formula  system  functional  remark  result
MgO(111) after surface hydroxylation, with 13.1 OH/nm² in bridging positions  surface O atom (bonded to H and 3 Mg, and to In of the adsorbate; donating 2 H bonds to O; 0.2 Å above the adsorbate-free surface's top heavy atom) beside intact adsorbed InMe3, coverage 1.09 per nm²  r2SCAN+rVV10  -  length of the O–H bond 0.97 Å; min. O-Mg bond distance 2.15 Å; longest O–Mg bond length 2.21 Å; surface–adsorbate O–In bond length 2.28 Å; H···O length of the shortest donated hydrogen bond 2.10 Å
bare w-ZnO(10-10)  O atom (bonded to H and C, and to Zn of the surface; donating an H bond to O) of intact adsorbed EtOH, coverage 0.75 per nm²  r2SCAN+rVV10  -  length of the O–H bond 1.02 Å; length of the O–C bond 1.44 Å; interatomic distance of the O-Zn bond (adsorbate to substrate) 2.02 Å; H···acceptor distance of the hydrogen bond donated to O 1.54 Å; vertical position with respect to the top non-H surface atom prior to adsorption 1.6 Å
surface-hydroxylated anatase TiO2(001) (4.7 OH_t/nm²)  surface O atom (bonded to H and 2 Ti; 1.3 Å below the adsorbate-free surface's top heavy atom) beside intact adsorbed SiHCl3, coverage 0.78 per nm²  r2SCAN+rVV10  the real surface's full reconstruction is left out  length of the O–H bond 0.97 Å; min. O-Ti bond distance 1.90 Å; longest O–Ti bond length 2.14 Å
amorphous InGaZnO4 with 6.9 OH per nm²  O atom (in C4H11O3Si; bonded to H and Si; accepting an H bond from O, donating an H bond to O) of the adsorbed product of the step O-Si(OEt)3* + H2O → O-Si(OH)(OEt)2* + EtOH (earlier: Si(OEt)4 binds at O-H and loses OEt as EtOH), coverage 0.86 per nm²  r2SCAN+rVV10  one small patch, and a learned potential made the glass; the surface is metastable, as it has a lower form; the product may have lower forms  length of the O–H bond 1.00 Å; length of the O–Si bond 1.63 Å; H···A hydrogen-bond length (accepted from O) 1.76 Å; H···acceptor distance of the hydrogen bond donated to O 1.68 Å; vertical position with respect to the top non-H surface atom prior to adsorption 0.6 Å
clean Co(0001) surface  O atom (in OH; bonded to H, and to 3 Co of the surface) of the adsorbed product of the step H2O → OH* + H* (H2O dissociates at a bond to H), coverage 1.19 per nm²  r2SCAN+rVV10  the product may have lower forms  length of the O–H bond 0.96 Å; minimum O–Co bond distance to the substrate 1.96 Å; largest O(adsorbate)–Co(surface) bond distance 2.02 Å; vertical position with respect to the top non-H surface atom prior to adsorption 1.4 Å
OH/H-terminated Ge(100)-(2×1) (one of each per dimer, all OH on the same side of the dimer row)  surface O atom (bonded to H and Ge, and to Zr of the adsorbate; 0.1 Å above the adsorbate-free surface's top heavy atom) beside the adsorbed product of the step O-H* + ZrCl4 → O-ZrCl3* + HCl, coverage 0.78 per nm²  r2SCAN+rVV10  the product may have lower forms  length of the O–H bond 0.97 Å; length of the O–Ge bond 1.90 Å; surface–adsorbate O–Zr bond length 2.26 Å
hydroxylated hexagonal La2O3(0001), with 10.0 OH per nm²  surface O atom (bonded to H and 2 La, and to Hf of the adsorbate; 0.2 Å above the adsorbate-free surface's top heavy atom) beside the adsorbed product of the step O-Hf(NEtMe)3* + H2O → O-Hf(NEtMe)2(OH)* + HNEtMe (earlier: Hf(NEtMe)4 binds at O-H and loses NEtMe as HNEtMe), coverage 0.83 per nm²  r2SCAN+rVV10  one of several forms of this termination; the surface is metastable, as it has a lower form; the product may have lower forms  length of the O–H bond 0.96 Å; min. O-La bond distance 2.63 Å; longest O–La bond length 2.68 Å; surface–adsorbate O–Hf bond length 2.13 Å
hydroxylated α-Al2O3(1-102), with 4.1 terminal OH and 4.1 bridging OH per nm²  O atom (bonded to H and C, and to Al of the surface; donating an H bond to O) of intact adsorbed acetic acid, coverage 0.82 per nm²  r2SCAN+rVV10  a bond of the surface opens  length of the O–H bond 1.00 Å; length of the O–C bond 1.51 Å; interatomic distance of the O-Al bond (adsorbate to substrate) 1.96 Å; H···acceptor distance of the hydrogen bond donated to O 1.65 Å; vertical position with respect to the top non-H surface atom prior to adsorption -0.1 Å